Calculated properties

Compound; Space group; System; Functional; Remark; Result
BaSrCrSnO6; F-43m, cubic; (001) in-plane biaxial strain of -3%; HSE; -; calculated VBM–CBM gap 2.07 eV
ordered Sc4SiNSe1.5S0.5; C2/m, monoclinic; -; PET-OMAD-S (machine-learned potential); -; "G_VRH 67.00 GPa; VRH-averaged elastic modulus E 164.7 GPa; Poisson's ratio (Voigt–Reuss–Hill average) 0.229; isotropic aggregate V_P 6.655 km/s; transverse wave speed c_T in a polycrystalline solid 3.945 km/s; Θ_D (elastic) 504.1 K"
Fe4CoGa5; P4/mmm, tetragonal; (001) in-plane biaxial strain of -2%; GGA-PBEsol; -; out-of-plane strain normal to (001) 2.532 %
TaMnPd6; P4/mmm, tetragonal; -; GGA-PBEsol; -; incompressibility 203 GPa
CaTiN2O8; P-3, trigonal; -; AK13; -; directionally averaged hole effective mass (harmonic mean) 1.786 mₑ
Zn4HfGeO8; C2/m, monoclinic; -; r²SCAN; -; cell volume per atom 11.1 Å³/atom
CaRhP; P42/mmc; -; SevenNet-l3i5 (machine-learned potential); -; lowest ω_opt(Γ) (< 0 if imaginary) -102.6 cm-1
ordered Ta0.1Nb0.9; P4/mmm, tetragonal; -; GFN1-xTB (tight binding); -; "G_VRH 40.55 GPa; VRH-averaged elastic modulus E 108.2 GPa; single-crystal elastic constant C11 154.0 GPa; single-crystal elastic constant C12 87.74 GPa; single-crystal elastic constant C13 85.98 GPa; single-crystal elastic constant C33 152.3 GPa"
Co5PtPdNi3; Amm2, orthorhombic; -; PET-OMat-S (machine-learned potential); -; lowest ω_opt(Γ) (< 0 if imaginary) 100.2 cm-1
FeRh4ZnPb2; P4/mmm, tetragonal; -; r²SCAN; -; cell volume per atom 15.7 Å³/atom
Cu2In4AsPSe4; C222; -; PET-OMAD-S (machine-learned potential); without LO-TO splitting; highest Γ-point phonon frequency 312 cm-1
Y4CNS2; P2/m, monoclinic; (001) in-plane biaxial strain of +1.6%; r²SCAN; -; "density of states within about 0.2 eV of the Fermi energy 0.212 states/eV per atom; strain energy per atom 7.135 meV per atom; mean biaxial stress (tension positive) 3.811 GPa"
NbRuCoPt; Pmmm; -; PET-OMat-S (machine-learned potential); -; incompressibility 230 GPa
CdBH5; C2/c, monoclinic; -; SevenNet-l3i5 (machine-learned potential); -; lowest ω_opt(Γ) (< 0 if imaginary) 41.08 cm-1
Mn6NiBi2; P-62m, hexagonal; -3% equibiaxial strain in (10-10), other strain components zero; HSE; -; calculated VBM–CBM gap 0.00 eV
cubic CsPbCl3; -; (001) in-plane biaxial strain of +1%; GW (G₀W₀@LDA); -; calculated VBM–CBM gap 3.45 eV